Calculations on the gas-phase reaction AlCl2(NHiPr) → AlHCl2 + HN=CMe2 with CCSD(T)//PBE0-D3(BJ) (remark: not checked against measurements) yield a reaction enthalpy at 298 K of 171.5 kJ/mol.

With ωB97M-V//PBE0-D3(BJ), we obtain for the gas-phase reaction Co(MeCp)(chd) + NH3 → Co(NH2)(chd) + MeCpH (chd: 1,3-cyclohexadiene) (remark: not checked against measurements; unsure, as CCSD(T) disagrees; a ground state's spin is unsure) a reaction enthalpy at 298 K of 168.1 kJ/mol, a Gibbs energy of reaction at 298 K and 1 bar of 146 kJ/mol, a Gibbs energy of reaction at 500 K and 1 bar of 130 kJ/mol and a Gibbs energy of reaction at 700 K and 1 bar of 113 kJ/mol.

With rev-vdW-DF2//PBE0-D3(BJ), we obtain for the gas-phase reaction Mo(CH2CHCHCH2)3 → Mo(CH2CHCHCH2)2 + CH2CHCHCH2 (remark: not checked against measurements; a ground state's spin is unsure) a reaction enthalpy at 298 K of 182.9 kJ/mol.

Calculations on the gas-phase reaction Al(CH3CH(CH3)O)Cl2 → Al(CH3)Cl2 + CH3CHO with PBE0-D3(BJ) (remark: not checked against measurements) yield a reaction enthalpy at 298 K of 159.0 kJ/mol and a reaction entropy at 298 K and 1 bar of 187 J/(mol K).

Calculations on the gas-phase abstraction reaction of SiH3N(CH3)2 with CH3 to give SiH3N(CH2)(CH3) and CH4 with PW6B95-D3(BJ)//ωB97X-D3(BJ) yield a reaction enthalpy at 298 K of -62.8 kJ/mol.

Calculations on the gas-phase oxidative addition RhCl(CO) + H2O → RhH(OH)Cl(CO) with ωB97M-V//ωB97X-D3(BJ) (remark: this method missed its lab check on transition metals' reaction enthalpies) yield a reaction enthalpy at 298 K of 10.7 kJ/mol, a Gibbs energy of reaction at 100 °C and 1 bar of 61.1 kJ/mol, a Gibbs energy of reaction at 200 °C and 1 bar of 74.3 kJ/mol, a Gibbs energy of reaction at 300 °C and 1 bar of 87.3 kJ/mol and a Gibbs energy of reaction at 400 °C and 1 bar of 100.1 kJ/mol.

Calculations on the gas-phase insertion WO2Cl2 + SiCl2 → WO2(SiCl3)Cl with r²SCAN-D4//ωB97X-D3(BJ) (remark: the same calculation in ωB97M-V missed its lab check on transition metals' reaction enthalpies) yield a reaction enthalpy at 298 K of -116.0 kJ/mol.

With optB88-vdW//PBE0-D3(BJ), we obtain for the gas-phase reaction Nb(N(CH3)2)5 → NbH(N(CH3)2)4 + CH3NCH2 (remark: not checked against measurements) a reaction enthalpy at 298 K of 155.9 kJ/mol.

Calculations on the gas-phase reaction MoO2I2 + NH3 → MoO2I(NH2) + HI with CCSD(T)//PBE0-D3(BJ) (remark: not checked against measurements) yield a reaction enthalpy at 298 K of 50.2 kJ/mol.

Calculations on the gas-phase reaction InH2(NEtMe) → InH2(NHMe) + C2H4 with CCSD(T)//PBE0-D3(BJ) (remark: not checked against measurements) yield a reaction enthalpy at 298 K of 76.3 kJ/mol.

With PBE0-D3(BJ), we obtain for the gas-phase reaction Hf(CH3O)(MeCp)2(CH3) → Hf(CH3O)(MeCp)(CH3) + MeCp (remark: not checked against measurements) a reaction enthalpy at 298 K of 377.4 kJ/mol and a reaction entropy at 298 K and 1 bar of 243 J/(mol K).

With PBE0-D3(BJ)//ωB97X-D3(BJ) (ωB97X-V for some structures), we obtain for the gas-phase addition MoOCl3 + BH3 → MoH(BH2O)Cl3 (remark: not checked against measurements) a reaction enthalpy at 298 K of -87.7 kJ/mol.

With r²SCAN-D4//ωB97X-D3(BJ), we obtain for the gas-phase reaction Hf(CH3O)(MeCp)2(CH3) + Si(OH)(NH2)3 → Hf(OSi(NH2)3)(CH3O)(MeCp)2 + CH4 (second reactant: a molecular model of a silanol on nitride; surface modeled: silicon nitride) (remark: not checked against measurements) a reaction enthalpy at 298 K of -188.5 kJ/mol.

With RPBE//PBE0-D3(BJ), we obtain for the gas-phase reaction MoF6 → MoF5 + F a reaction enthalpy at 298 K of 388.4 kJ/mol.

Calculations on the exchange reaction IrCl(CO)3(g) + AlH(CH3)2(g) → IrH(CO)3(g) + Al(CH3)2Cl(g) with PW6B95-D3(BJ)//ωB97X-D3(BJ) (remark: not checked against measurements) yield a reaction enthalpy at 298 K of -102.6 kJ/mol.

Calculations on the gas-phase reaction MoO2Br2 + Si(NH2)(OSiH3)3 → MoO2(NH2)Br + SiBr(OSiH3)3 (second reactant: a molecular model of an amino group on oxide; surface modeled: silicon oxynitride) with PW6B95-D3(BJ)//ωB97X-D3(BJ) (remark: not checked against measurements) yield a reaction enthalpy at 298 K of 21.2 kJ/mol.

With ωB97M(2)//PBE0-D3(BJ), we obtain for the gas-phase reaction MoF3 → MoF2 + F a reaction enthalpy at 298 K of 527.7 kJ/mol.

Calculations on the gas-phase insertion TiCl4 + SiH2 → Ti(SiH2Cl)Cl3 with PW6B95-D3(BJ)//ωB97X-D3(BJ) (remark: the same calculation in ωB97M-V missed its lab check on transition metals' reaction enthalpies) yield a reaction enthalpy at 298 K of -165.5 kJ/mol.

With ωB97M-V//ωB97X-D3(BJ), we obtain for the gas-phase oxidative addition Rh(C2H4)Cp + SiH2Cl2 → Rh(SiH2Cl)(C2H4)CpCl (remark: this method missed its lab check on transition metals' reaction enthalpies) a reaction enthalpy at 298 K of -125.7 kJ/mol, a Gibbs energy of reaction at 100 °C and 1 bar of -58.6 kJ/mol, a Gibbs energy of reaction at 200 °C and 1 bar of -40.2 kJ/mol, a Gibbs energy of reaction at 300 °C and 1 bar of -21.9 kJ/mol and a Gibbs energy of reaction at 400 °C and 1 bar of -3.7 kJ/mol.

Calculations on the insertion reaction MoO2F2 + SiF2 → MoO2(SiF3)F in the gas phase with CCSD(T)//ωB97X-D3(BJ) (remark: the same calculation in ωB97M-V missed its lab check on transition metals' reaction enthalpies; a species has a lower, rearranged form) yield a reaction enthalpy at 298 K of -165.8 kJ/mol.

Calculations on the exchange reaction VOCl3(g) + Si2H6(g) → VH(O)Cl2(g) + SiH3SiH2Cl(g) with PBE0-D3(BJ)//ωB97X-D3(BJ) (remark: not checked against measurements) yield a reaction enthalpy at 298 K of 50.0 kJ/mol.

Calculations on the vapor-phase conversion of IrCl(CO)3 into IrH(NH2)Cl(CO)3 via NH3 oxidative addition with CCSD(T)//ωB97X-D3(BJ) (remark: the same calculation in ωB97M-V missed its lab check on transition metals' reaction enthalpies) yield a reaction enthalpy at 298 K of 57.0 kJ/mol.

Calculations on the gas-phase reaction SiF3CH3 → CH3F + SiF2 with rev-vdW-DF2//PBE0-D3(BJ) (remark: not checked against measurements) yield a reaction enthalpy at 298 K of 371.6 kJ/mol.

With PBE0-D3(BJ), we obtain for the gas-phase reaction CFCOH → CHF + CO (remark: not checked against measurements) a reaction enthalpy at 298 K of 89.3 kJ/mol and a reaction entropy at 298 K and 1 bar of 148 J/(mol K).

With PBE0-D3(BJ), we obtain for the gas-phase reaction Ta(N(CH3)2)5 → Ta(CH3NCH2)(N(CH3)2)3 + HN(CH3)2 (remark: not checked against measurements) a reaction enthalpy at 298 K of 92.1 kJ/mol and a reaction entropy at 298 K and 1 bar of 204 J/(mol K).

With rev-vdW-DF2//PBE0-D3(BJ), we obtain for the gas-phase reaction SiH2Br2 → SiBr2 + H2 (remark: not checked against measurements) a reaction enthalpy at 298 K of 114.3 kJ/mol.

Calculations on the gas-phase ligand exchange Pt(MeCp)(CH3)3 + Al(CH3)2Cl → Pt(MeCp)(CH3)2Cl + Al(CH3)3 with PBE0-D3(BJ)//ωB97X-D3(BJ) (remark: not checked against measurements) yield a reaction enthalpy at 298 K of 96.6 kJ/mol.

With ωB97M(2)//PBE0-D3(BJ), we obtain for the gas-phase reaction Sc(OiPr)3 + NH3 → Sc(NH2)(OiPr)2 + iPrOH (remark: not checked against measurements) a reaction enthalpy at 298 K of 77.8 kJ/mol.

With PW6B95-D3(BJ)//ωB97X-D3(BJ), we obtain for the gas-phase protolysis Ni(CH2CHCH2)Cp + HCl → Ni(CH2CHCH2)Cl + CpH (remark: the same calculation in ωB97M-V missed its lab check on transition metals' reaction enthalpies) a reaction enthalpy at 298 K of 47.8 kJ/mol.

With CCSD(T)//PBE0-D3(BJ), we obtain for the gas-phase reaction AlH2(nPr) → AlH3 + propene (remark: not checked against measurements) a reaction enthalpy at 298 K of 106.0 kJ/mol.

Calculations on the gas-phase reaction SnH3(hmds) → SnH2 + SiMe3(NHSiMe3) (hmds: bis(trimethylsilyl)amido) with ωB97M-V//PBE0-D3(BJ) (remark: not checked against measurements) yield a reaction enthalpy at 298 K of 82.0 kJ/mol, a Gibbs energy of reaction at 298 K and 1 bar of 31 kJ/mol, a Gibbs energy of reaction at 500 K and 1 bar of -3 kJ/mol and a Gibbs energy of reaction at 700 K and 1 bar of -37 kJ/mol.

Calculations on the gas-phase reaction SiH3Cl → SiHCl + H2 with r²SCAN-D4//PBE0-D3(BJ) yield a reaction enthalpy at 298 K of 210.2 kJ/mol.